First-principles data

crystal & symmetry & case & functional & remark & result \\
\hline
Sr$_3$Ta$_2$TiO$_9$ & P$\bar{3}$m1, no. 164 & neutral point defect V$_{Ta}$, 30-atom supercell, elemental reference states & TM & doubtful: it includes the strain energy of another functional's geometry & formation enthalpy 5.18 eV \\
UCuSb$_2$(101) & P4/nmm, no. 129 & 3.9 Å thin film & PBEsol & - & total magnetic moment per atom 0.69 Bohr magnetons per atom \\
Na$_2$CrF$_4$(010) & P2$_1$/c, no. 14 & 14.0 Å thin film & SCAN+rVV10 & doubtful: it includes the strain energy of another functional's geometry & surface formation energy 0.53 J/m² \\
Li$_2$CdSiTeSe$_3$ & Cm, no. 8 & - & PBEsol & - & electron effective mass m* 0.18 mₑ \\
V$_7$Zn & R$\bar{3}$m, no. 166 & point defect Al$_{Zn}$, 1 of 4 replaced & OFR2 & - & mean density of states in a window of roughly ±0.4 eV centred on E$_F$ 1.228 states/eV per atom \\
Mg$_3$La$_3$Pt$_2$Pd(10$\bar{1}$0) & P$\bar{6}$2m, no. 189 & 19.8 Å thin film & HSE06 & - & calculated band gap 0.00 eV \\
Ge$_{14}$Sb$_2$Se$_{19}$ & P1, no. 1 & intermediate defect pair & BEEF-vdW & - & mean density of states in a window of roughly ±0.4 eV centred on E$_F$ 0.439 states/eV per atom \\
GaTeSiAs & P3m1, no. 156 & two-dimensional (2D) nanosheet, 3-layer-thick film & HSE06+D3 & doubtful & calculated minimum vertical band gap 1.081 eV \\
RuAl$_8$ & - & thin (100)-oriented layer, ~13 Å thick ({110} of the parent cubic lattice), outermost Al replaced by Ga & PBEsol & - & nearest-neighbor distance averaged over all atoms 2.670 Å; out-of-plane distance between the outermost atoms 11.15 Å; substituent–host NN distance in the slab 2.688 Å \\
Zr$_3$In & - & thin (0001)-oriented layer, slab thickness of about 10 Å & PBEsol & - & a-axis lattice constant 6.227 Å; nearest-neighbor distance averaged over all atoms 3.034 Å; out-of-plane distance between the outermost atoms 7.920 Å \\
KRhSe$_2$(11$\bar{2}$0) & P$\bar{3}$m1, no. 164 & 9.6 Å thin film & WC & doubtful: it includes the strain energy of another functional's geometry & surface formation energy 0.78 J/m² \\
Ca2ZrO4 & Pbam & (100) surface, 14.2 Å film & r2SCAN & - & ionization energy 5.93 eV \\
Ga2AlAs3 & P31m & (10-10) surface, 6.0 Å film & PBEsol & - & surface formation energy 0.72 J/m² \\
U2ReAl3 & P63/mmc & - & PBEsol & - & total magnetic moment per atom 0.64 Bohr magnetons per atom \\
CdHgSe$_2$(010) & Cm, no. 8 & 6.5 Å thin film & HSE06 & - & calculated band gap 1.80 eV \\
rock-salt potassium hydride & - & neutral point defect V$_{H}$, 32-site supercell & PBEsol & - & M$_{tot}$ per cell 1 μB; maximum local spin moment 0.014 μB \\
Mo$_2$IrPt$_5$ & Amm2, no. 38 & - & LDA & doubtful: it includes the strain energy of another functional's geometry & E$_{mix}$ (ref. MoIr$_3$ and MoPt$_3$, both P63/mmc) 33.50 meV per atom \\
TaW$_3$S$_5$Se$_3$ & P1, no. 1 & neutral point defect Se$_{S}$ (site 2 of 5), 24-atom supercell, elemental reference states & PET-OMat-S (machine-learned potential) & doubtful: it includes the strain energy of another functional's geometry & formation enthalpy 0.56 eV \\
VCo4Al5 & P4/mmm & - & MS-B86bl & - & mean density of states in a window of roughly ±0.4 eV centred on E$_F$ 0.459 states/eV per atom \\
ScIrAl2 & Cmcm & (001) surface, 10.5 Å film & SevenNet-0 (machine-learned potential) & - & surface formation energy 1.28 J/m² \\
Mn$_2$Ag$_2$AsS$_6$(110) & C2/m, no. 12 & 10.1 Å thin film & HSE06 & not the ground state & calculated band gap 0.00 eV \\
Sr$_3$Au$_9$Ag$_2$ & C2/m, no. 12 & neutral point defect B$_{i}$, 28-site supercell & PBEsol & - & mean density of states in a window of roughly ±0.4 eV centred on E$_F$ 0.330 states/eV per atom \\
Ti$_2$Ta$_2$Co & I4/mmm, no. 139 & neutral point defect Ta$_{Co}$, 25-site supercell & PBEsol & - & mean density of states in a window of roughly ±0.4 eV centred on E$_F$ 1.106 states/eV per atom; M$_{tot}$ per cell 0.000 μB; maximum local spin moment 0.000 μB \\
Sn$_2$Se$_3$ (tin sesquiselenide) & R$\bar{3}$m, no. 166 & - & r2SCAN & doubtful: it includes the strain energy of another functional's geometry & E$_{form}$ -0.40 eV per atom \\